formula	symmetry	theory	result
SrBi₃	Pm3̄m	r²SCAN+rVV10	mean phonon frequency ⟨ω⟩ for Sr atoms 96 cm^-1; mean phonon frequency ⟨ω⟩ for Bi atoms 52 cm^-1
KGe3As3	Pnma	r²SCAN+rVV10	mean phonon frequency ⟨ω⟩ for K atoms 100 cm^-1; mean phonon frequency ⟨ω⟩ for Ge atoms 173 cm^-1; mean phonon frequency ⟨ω⟩ for As atoms 164 cm^-1
Sm2Mo2O7	I41/a	r²SCAN+U	mean phonon frequency ⟨ω⟩ for Sm atoms 124 cm^-1; mean phonon frequency ⟨ω⟩ for Mo atoms 239 cm^-1; mean phonon frequency ⟨ω⟩ for O atoms 420 cm^-1
SrZn2	Imma	r²SCAN	mean phonon frequency ⟨ω⟩ for Sr atoms 102 cm^-1; mean phonon frequency ⟨ω⟩ for Zn atoms 105 cm^-1
Nb₇B₄C₄	Immm	r²SCAN	mean phonon frequency ⟨ω⟩ for Nb atoms 218 cm^-1; mean phonon frequency ⟨ω⟩ for B atoms 590 cm^-1; mean phonon frequency ⟨ω⟩ for C atoms 591 cm^-1
KGa₃	I4̄m2	r²SCAN	mean phonon frequency ⟨ω⟩ for K atoms 98 cm^-1; mean phonon frequency ⟨ω⟩ for Ga atoms 140 cm^-1
Y₂MnF₈	C2/m	r²SCAN+U	mean phonon frequency ⟨ω⟩ for Y atoms 197 cm^-1; mean phonon frequency ⟨ω⟩ for Mn atoms 159 cm^-1; mean phonon frequency ⟨ω⟩ for F atoms 296 cm^-1
vacancy-ordered double perovskite Cs₂TiCl₆	-	r²SCAN+rVV10	mean phonon frequency ⟨ω⟩ for Cs atoms 59 cm^-1; mean phonon frequency ⟨ω⟩ for Ti atoms 243 cm^-1; mean phonon frequency ⟨ω⟩ for Cl atoms 167 cm^-1